Calculated properties

HSE06 on r²SCAN geometries run on amorphous In-Ga-Zn oxide (In:Ga:Zn = 3:1:1), O atom (bonded to 3 In and 1 Zn; 3.91 Å from the defect) at an O vacancy holding one H (charge -1; as H on metal; the missing O was bonded to 3 In and 1 Zn; nearest metals In at 2.0 Å, Zn at 2.2 Å, In at 2.3 Å, In at 2.3 Å and Ga at 3.0 Å) (remark: such values missed their lab check; a learned potential made the glass; it may ionize in a larger cell; metals trap two of the electrons, and in HSE06 such forms are almost never as stable as charge +1; includes a lasting rearrangement of the glass) finished: C_Q (e²qQ/h) of ¹⁷O = -0.98 MHz
rev-vdW-DF2 on r²SCAN+rVV10 geometries run on hydrogenated a-Si containing 10 atomic percent hydrogen (represented by H12Si108), reaction Si-H + NH3 → Si-NH2 + H2 of one molecule with one Si-H bond, minimum encountered when sampling such bonds (remark: the same calculation in r2SCAN+rVV10 missed its lab check on reaction energies; a learned potential made the glass; some cells of the glass have a lower form) finished: ΔE_r (free gas + empty glass → reacted glass + free gaseous byproduct, < 0 if favorable) = -0.49 eV
r²SCAN+rVV10 run on 2D α-In2Se3-like GaInSe2Te with the bottom-to-top atomic sequence Se-Ga-Te-In-Se, homogeneous switching, fixed lattice constants, start: fourfold cation beneath, sixfold above, s = all-atom path length, polar state with fourfold cation beneath (remark: not checked against measurements; rough, as the gap is nearly or fully closed) finished: height of the middle anion above the metals' mean at s = 2.45 Å = -0.12 Å, height of the middle anion above the metals' mean at s = 2.75 Å = -0.20 Å, height of the middle anion above the metals' mean at s = 3.14 Å = -0.29 Å, height of the middle anion above the metals' mean at s = 3.49 Å = -0.36 Å, height of the middle anion above the metals' mean at s = 3.87 Å = -0.44 Å, height of the middle anion above the metals' mean at s = 4.23 Å = -0.48 Å
PBEsol run on Ir_5 on hydroxylated α-Al2O3(0001) (15.3 bridging OH nm⁻²), most stable structure located, not reacted with the substrate (remark: the same calculation in r2SCAN+rVV10 missed its lab check; the intact adatom is only metastable) finished: island binding energy per atom with respect to well-separated adatoms (> 0 if bound) = 3.15 eV, adatom detachment energy (one atom, final state an isolated adatom) = 3.75 eV
rev-vdW-DF2//r²SCAN+rVV10 run on β-Si3N4(0001) surface with 6.0 NH2 groups and 6.0 NH groups per nm², etch step (*N)2(*NH)SiCl + HCl(g) + H2O(g) → (*N)(*NH)SiCl2 + *NH + H2O(g) (HCl breaking the Si-N back bond (to *N), with H2O as the proton's relay), 1.50 nm² surface cell (remark: not checked against measurements) finished: E_rxn (non-interacting products minus non-interacting reactants) = 1.81 eV, ΔE on going from isolated reactants to isolated products at the preferred site among those tested = 0.75 eV, energy change on forming the adsorbed products from the separated reactants = 1.35 eV
r²SCAN ΔSCF on HSE06 geometries run on Al2O3/GaN(0001), Al atom (bonded to 4 O at 1.73 to 1.82 Å; 3.2 Å from the defect's centre; 1.6 Å into the amorphous Al2O3 from the interface at the Ga face (0001) of GaN) at an O vacancy with added H (charge +3; 2.7 Å into the amorphous Al2O3 from the interface at the Ga face (0001) of GaN) in a stack (remark: atoms' shifts narrowly missed their lab check; one small model of the interface; the glass has partly ordered; includes a wider rearrangement of the stack; atoms move off their sites; the passivant doesn't stay bonded at the defect; the frozen core made Al's shifts 12% off in test molecules) finished: ΔE_B(Al 2p) relative to the same atom in the defect-free system = 0.79 eV
r²SCAN+rVV10 run on amorphous GeSe2, one triplet O2 molecule, at one cell's bottleneck, in a ring of 10 Ge and 10 Se atoms, centred 2.5 Å from the nearest atom of the undisturbed glass, closest contact O to Se 2.89 Å (remark: not checked against measurements; a learned potential made the glass; the search can miss sites where the gas takes an electron or reacts; the top is approximate, as no saddle converged) finished: permeation barrier (highest point on the lowest-barrier path through the glass, relative to the free gas) = 0.23 eV, diffusion barrier (highest point on the lowest-barrier path through the glass, relative to the lowest-energy site) = 0.48 eV, zero-point contribution to the permeation barrier = 0.03 eV
RPBE on rescaled rev-vdW-DF2 geometries run on outdiffusion of atomic oxygen at the silicon/titanium-terminated TiSi(210) surface, axes b < c < a, the most weakly bound atom of an adsorbed layer of 10.3 O atoms/nm² (10 per cell), with the others left on the surface, from its most stable site up to 2.15 Å deep to that on the surface (remark: not checked against measurements) finished: effective barrier for the overall process, ZPE not included = 0.81 eV
HSE06 run on cubic Y2O3 in Ia-3, Al on Y's site next to interstitial H, charge +2, spin 1/2, on the Y site with 6 O at a mean 2.28 Å, about C1 symmetry, nucleus: O with 1 Al at 1.82 Å and 3 Y at 2.38 to 2.60 Å, 2.93 Å from the atom with the most spin finished: ¹⁷O isotropic hyperfine coupling constant = -4.82 MHz, ¹⁷O dipolar hyperfine coupling T (A∥ = a_iso + 2T) = -6.56 MHz, C_Q(¹⁷O) = -2.50 MHz, asymmetry parameter of the electric-field-gradient (EFG) tensor = 0.54, site spin magnetisation (Voronoi-cell integration) = 0.036 electrons, PAW-sphere s spin population of the atom = 0.001 electrons
r²SCAN run on a-InGaZnO4 (low density, 5.53 g/cc), O atom (bonded to 1 In and 2 Ga; 2.78 Å from the defect) at an O vacancy holding two H (charge 0; as two H on metals; the missing O was bonded to 3 In and 1 Ga; nearest metals Ga at 1.9 Å, In at 2.3 Å, In at 2.4 Å, In at 2.8 Å and Zn at 3.3 Å) (remark: such values missed their lab check; a learned potential made the glass; includes a lasting rearrangement of the glass) finished: C_Q (e²qQ/h) of ¹⁷O = 5.47 MHz, EFG tensor asymmetry = 0.21
PBEsol run on pristine Ru(0001), band of the in-plane vibration of H bonded to three Ru (2 modes per cell) at the reacting site after the step Me* → CH2* + H* (earlier: Me is adsorbed alone), cell area 1.0 nm² (remark: such values missed their lab check in r2SCAN+rVV10; the product may have lower forms) finished: intensity-weighted band centre (harmonic) = 782 cm-1
ωB97M-V//r²SCAN+rVV10 run on fluorinated hexagonal wurtzite (P6_3mc) ZnO(10-10) with 11.9 F/nm², ligand transfer F* + CH3OH → OCH3* + HF, which hands OCH3 to a top Zn atom (originally bonded to 4 F and 1 O), 1.34 nm² surface cell (remark: not checked against measurements; the surface is metastable, as it has a lower form) finished: E_ads before reaction (negative = bound) = -0.95 eV, energy of the separated products relative to the separated reactants = -0.07 eV, energy of the adsorbed product state with respect to the separated reactants = -0.39 eV, energy change on desorption of the gaseous product = 0.32 eV